Calculations on a beryllium-on-carbon substitution (Be_C) in zinc-blende SiC with HSE06 yield a distance from the Be atom to its nearest neighbour, Si (charge +1) of 2.10 Å, a displacement of the Be atom from the lattice site (charge +1) of 0.01 Å, a distance from the Be atom to its nearest neighbour, Si (charge 0) of 2.01 Å and a displacement of the Be atom from the lattice site (charge 0) of 0.07 Å.